Calculations on a free-standing (100) film of 5 cation layers cut from tetragonal (P42/nmc) HfO2 (indexed on a 3.6 × 3.6 × 5.2 Å cell, bare) with one-shot HSE06 on r2SCAN+rVV10 orbitals and geometries (remark: not checked against measurements; it may have no barrier to the lower form; only metastable) yield an E_surf (mean of both faces) of 1.6 J/m^2 and a ΔE vs. bulk monoclinic (P21/c) of 893.3 meV per cation.
Calculations on the reaction Zn(C2H5)2(g) + H* → ZnC2H5* + C2H6(g) (exchange with a surface group; the molecule's C atom bonds to the surface group's H atom, and the rest of the molecule stays on the surface) at a surface N adatom on H-covered InN(0001)-2×2 with N adatoms (1.30 nm² cell) with r2SCAN+rVV10 (remark: not checked against measurements; a barrierless path may exist; a higher saddle may lie on the way) yield an Ea from an intermediate of 1.69 eV, an ETS relative to separated reactants of -0.13 eV and a reverse reaction barrier measured from an intermediate of 1.89 eV.
Calculations on substitutional carbon on the oxygen site adjacent to substitutional scandium on the zirconium site in monoclinic ZrO2 (charge +1, spin 1, on the O site with 3 Zr at a mean 2.09 Å, about C1 symmetry, nucleus: Zr with 6 O at 2.10 to 2.23 Å and 1 C at 2.37 Å, 2.37 Å from the atom with the most spin) with HSE (remark: the isotropic part lacks core polarization) yield a Zr-91 spin-dipolar hyperfine constant A_dip (A∥ = A_iso + 2A_dip) of -6.02 MHz.
With r2SCAN+rVV10, we obtain for a regular Si-Si bond near the interface of SiO2 on Si0.75Ge0.25(001) strained to Si (1.5 Å into the Si0.75Ge0.25 from interface 1, total charge 0, reaction: Si-Si + HF → Si-F + H-Si) (remark: one path at one site in one model; not checked against measurements) an EIS relative to neutral site + HF(g) of 1.18 eV, a transition-state energy relative to the isolated neutral site and gas-phase HF of 1.29 eV and an EFS − E(site⁰) − E(HF, gas) of -0.51 eV.
Calculations on In on Zn's site next to N on Se's site in zinc-blende ZnSe (space group F-43m) (charge 0, atom: In with 1 N at 2.12 Å and 3 Se at 2.64 to 2.65 Å, part of the defect) with HSE06 ΔSCF on r2SCAN geometries (remark: such values missed their lab check, which had only other elements) yield an In 3d binding energy minus that of indium substituting for zinc in charge state +1 of -0.60 eV.
Calculations on Zn/Mo co-substituted Pca2₁ ZrO2 (Zn on 6.25% of cation sites, Mo on 6.25% of cation sites) (stress-free, one quasi-random Zr28Zn2Mo2O64 cell) with r2SCAN+rVV10 (remark: not checked against measurements) yield a VRH bulk modulus of 181 GPa and an isotropic aggregate shear modulus, (GV + GR)/2 of 94 GPa.
Calculations on Rh/Rh(111), single adatom at an A-type step with alternating Rh and Sn edge atoms with transition-state theory on PBEsol (remark: the same calculation in r2SCAN+rVV10 missed its lab check on barriers; the added element's arrangement is assumed; the prefactor is assumed, and may be tenfold off; only a scale, as the barrier is under 3 kT) yield a k_terrace per path for hopping (T = 400 °C) of 3.9e+11 s⁻¹.
Calculations on gaseous Zr(NCO)(NMe2)3 (name: tris(dimethylamido)(isocyanato)zirconium) with binary-encounter-Bethe (BEB) theory on Hartree-Fock orbitals with an ωB97M-V threshold (remark: not checked against measurements) yield a total electron impact ionisation cross-section at 10 eV of 1.01 Å², a total electron impact ionisation cross-section at 12 eV of 2.19 Å², a total electron impact ionisation cross-section at 15 eV of 4.62 Å², a total electron impact ionisation cross-section at 20 eV of 10.7 Å², a total electron impact ionisation cross-section at 30 eV of 20.5 Å² and a total electron impact ionisation cross-section at 50 eV of 29.1 Å².
Calculations on substitutional ruthenium on the titanium site in antiferrodistortive SrTiO3 (charge +1, spin 3/2, about C1 symmetry, nucleus: Ru with 6 O at 1.90 to 1.96 Å, part of the defect and with the most spin) with HSE (remark: transition-metal guests' couplings missed their lab check; some of the distortion may be the host's own; the orbital term is left out, and may be large) yield a smallest-magnitude principal value of the ¹⁰¹Ru hyperfine tensor of 68.9 MHz, a ¹⁰¹Ru A-tensor eigenvalue with the second-largest absolute value of 69.0 MHz, a ¹⁰¹Ru A-tensor eigenvalue with the largest absolute value of 69.2 MHz and an A_iso,cp(¹⁰¹Ru) of 20.2 MHz.
With HSE06-D3(BJ)//r2SCAN+rVV10, we obtain for the ligand transfer F* + SiBr4 → Br* + SiFBr3, which hands Br to a top Sc atom (originally bonded to 5 F) on fivefold site on the (100) surface of ScF3 (1.62 nm² cell) (remark: r2SCAN+rVV10 missed its lab check on barriers) an Ea from the adsorbed state of 0.29 eV, a transition state energy with respect to the separated reactants of -0.50 eV and a reverse activation barrier relative to the adsorbed products of 0.45 eV.
With transition-state theory on rev-vdW-DF2 on r2SCAN+rVV10 geometries, we obtain for one P atom on a free-standing trigonal-prismatic (1H) MoS2 monolayer with one missing S in each face at the closest possible spacing (remark: not checked against measurements; bonds of the sheet break open; only between two bound sites, not for getting free; leaving the opening costs more; rough, by a factor of ten or more; no tunnelling) a log10 of the rate constant in s⁻¹ for crossing the barrier through the sheet from the landing site at 25 °C of -23.5 and a log10 of the rate constant in s⁻¹ for crossing the barrier through the sheet from the landing site at 400 °C of -3.3.
Calculations on a Zn atom (with a share of the trapped electrons; neighbours O at 1.99, 2.05 and 2.17 Å; nearest metal Zn at 2.42 Å; 4.03 Å from the defect) at interstitial H (charge -1; as a hydroxyl; nearest metals Zn at 2.5 Å, Zn at 2.5 Å, Zn at 3.3 Å, Zn at 3.4 Å and Zn at 3.6 Å) in amorphous Ga-Zn oxide (Ga:Zn = 1:5) with r²SCAN (remark: such values missed their lab check; a learned potential made the glass; it may ionize in a larger cell; metals trap two of the electrons, and in HSE06 such forms are almost never as stable as charge +1) yield a C_Q (e²qQ/h) of ⁶⁷Zn of -19.2 MHz and an asymmetry parameter η of the electric field gradient tensor of 0.56.